Calculated properties

SevenNet-l3i5+D3(BJ) (machine-learned potential) predicts that Y4N2STeSe in P-1 (ordered P-1 structure with 80% unlike-atom pairs) has a G$_{H}$ of 26.51 GPa, an E$_{Hill}$ of 69.12 GPa, a largest normal-mode wavenumber at the simulation cell's Brillouin-zone center of 653.4 cm-1, a total-energy difference E − E(ordered Cm) of -1.544 meV per atom, a Poisson's ratio (Voigt–Reuss–Hill average) of 0.304 and a longitudinal wave velocity of the polycrystalline aggregate of 4.233 km/s.
HSE03 gives KLiCrO4 in I-4 (+2% biaxial strain in the (001) plane, other dimensions held) (remark: doubtful) an orientationally averaged effective hole mass (harmonic average) of 6.054 mₑ.
GW (G0W0 from r2SCAN) gives Cd$_{3}$SSe$_{2}$ in P3m1, no. 156 a calculated bandgap of 1.52 eV.
GGA-PBEsol predicts that ZnIrCrTi in F-43m, no. 216 (noncoplanar tetrahedral spin state) has an electronic density of states near the Fermi level (within about 0.4 eV) of 0.612 states/eV per atom, a largest local spin magnetic moment μ$_{spin}$ of 2.525 Bohr magnetons and a magnetic energy difference ΔE vs. the FM-start calculation of 195.1 meV per Cr atom.
DFT-LDA predicts that Y$_{5}$Ge$_{3}$ in P6$_{3}$/mcm, no. 193 (at 3 GPa) has an atomic volume of 22.8 Å3/atom.
GFN1-xTB (tight binding) predicts that Nb8Pd in Fmmm has a lowest Γ-point phonon frequency excluding acoustic modes (imaginary reported as negative) of 52.37 cm-1.
r²SCAN gives Ti$_{2}$Se in P6$_{3}$/mmc, no. 194 a ρ of 5.513 g cm⁻³, a mean NN distance of 2.592 angstrom, a cell parameter a of 3.284 angstrom, a c-axis length of 11.27 angstrom and an average of the 6 shortest interatomic distances from the Ti site of 2.710 angstrom.
GGA-PBEsol gives MgTlO6Br in P312 (on the lattice of MgTlO6I) an electronic density of states near the Fermi level (within about 0.2 eV) of 0.524 states/eV per atom, a G$_{H}$ of 33.40 GPa, an E$_{Hill}$ of 89.04 GPa, a C$_{11}$ of 175.7 GPa, a C$_{12}$ of 71.18 GPa and a C$_{13}$ of 44.81 GPa.